DFT results

1. surface reaction Mo(NH)F(ads) → Mo(HF)N(ads) on Mo/N-terminated β-Mo2N(001): rev-vdW-DF2 (remark: this method puts whole depositions too far uphill) reaction energy (each species adsorbed separately) 2.02 eV
2. amorphous InGaZnO4 with a low mass density of 4.75 g cm⁻³, O atom (bonded to 1 In and 2 Ga at 1.86 to 2.23 Å), defect-free, quenched sample 3: LAK on r2SCAN geometries (remark: such values missed their lab check; a learned potential made the glass) quadrupole coupling C_Q of ¹⁷O 5.31 MHz